intermetallic AgNi<sub>2</sub>Ga [#123] (on the lattice of PdNi2Ga) was studied in PBEsol, where its density of states within about 0.2 eV of the Fermi level equals 0.356 states/eV per atom, its mean Fermi velocity equals 3.139 10⁵ m/s and its largest spin moment on one atom equals 0.000 μB. intermetallic Ca<sub>2</sub>Co<sub>3</sub>Ag [#166] was studied in WC, where its density of states within about 0.2 eV of the Fermi level equals 0.807 states/eV per atom, its spin polarisation near the Fermi level equals -54.96 % and its largest spin moment on one atom equals 1.439 μB. yttrium silver gold telluride (Y<sub>2</sub>AgAuTe) [#187] was studied in PBEsol, where its density of states within about 0.2 eV of the Fermi level equals 1.001 states/eV per atom, its shear modulus (Hill average) equals 10.89 GPa, its Young's modulus (Hill average) equals 31.13 GPa, its elastic constant C11 equals 106.0 GPa, its elastic constant C12 equals 86.86 GPa and its elastic constant C13 equals 51.73 GPa. Within r²SCAN+rVV10, CaAuAgGe2 [I-4m2] (on the lattice of CaAuCuGe2) is found to have a density of states within about 0.2 eV of the Fermi level of 0.248 states/eV per atom.